* diamond cubic silicon, Ga(Si)–Pt(Si) complex, ground-state configuration in each charge state: DD-r2SCAN relaxation volume ΔV_rel of the 0 charge state 1.9 Å^3, minimum dE_f/dε over defect orientations for biaxial tensile strain in the (001) plane, charge state 0 -56 meV/%, biaxial strain coefficient of the defect formation energy ((001) plane, tensile positive), highest value over all orientations, charge state 0 6 meV/%, strain derivative of the defect formation energy for uniaxial stress along [110] (tensile strain positive), charge state 0, minimum over defect orientations -77 meV/%, strain derivative of the defect formation energy for uniaxial stress along [110] (tensile strain positive), charge state 0, maximum over defect orientations 25 meV/%